Computed values

We ran r²SCAN on the Sb_Al defect in cubic NiAl (space group #221) (remark: not checked against measurements) and found that its relative formation energy of Sb (most stable site = 0) under extreme Ni-rich conditions, at which a native defect forms at no energy cost is 0.00 eV, its relative formation energy of Sb (most stable site = 0) under extreme Al-rich conditions, at which a native defect forms at no energy cost is 0.00 eV and its formation energy relative to the most stable Sb site, at the midpoint of the chemical potential range is 0.00 eV.

When the Sb_Mo defect in tetragonal MoSi2 (space group #139) is calculated with r²SCAN (remark: not checked against measurements; may not be converged with the cell's size), the relative formation energy of Sb (most stable site = 0) under extreme Mo-rich conditions, at which a native defect forms at no energy cost is 8.92 eV, the relative formation energy of Sb (most stable site = 0) under extreme Si-rich conditions, at which a native defect forms at no energy cost is 0.06 eV and the formation energy relative to the most stable Sb site, at the midpoint of the chemical potential range is 4.49 eV.

We ran r²SCAN on the Sb_Sc defect in cubic Al3Sc (space group #221) (remark: not checked against measurements) and found that its relative formation energy of Sb (most stable site = 0) under extreme Al-rich conditions, at which a native defect forms at no energy cost is 0.90 eV, its relative formation energy of Sb (most stable site = 0) under extreme Sc-rich conditions, at which a native defect forms at no energy cost is 4.36 eV and its formation energy relative to the most stable Sb site, at the midpoint of the chemical potential range is 2.63 eV.